Simulation summary

When a Sr dopant on an Al site in ordered In₀.₂₅Al₀.₇₅P (space group P-43m, No. 215) (alloy with an ordered atomic arrangement) is calculated with DD-RSH-CAM, the distance from the Sr atom to its nearest neighbour, P (charge +1) is 2.84 Å, the displacement of the Sr atom from the lattice site (charge +1) is 0.48 Å, the distance from the Sr atom to its nearest neighbour, P (charge 0) is 2.79 Å, the displacement of the Sr atom from the lattice site (charge 0) is 0.39 Å, the distance from the Sr atom to its nearest neighbour, P (charge -1) is 2.78 Å and the displacement of the Sr atom from the lattice site (charge -1) is 0.08 Å.